DFT results

Zr₃TiNi₈ (space group Immm) was studied in DFT-r2SCAN (remark: doubtful: the cell and its end members may not have kept one structure), where its alloy formation enthalpy from the I4/mmm parent compounds TiNi₂ and ZrNi₂ equals 10.77 meV/atom.